Computed values

We ran DFT (LDA) on monoclinic Nb₃AsP₂ (Cm) (Cm ordering, 50% unlike pairs) (remark: doubtful: it includes the strain energy of another functional's geometry) and found that its energy relative to the Cm order with 25% unlike pairs is 3.042 meV/atom.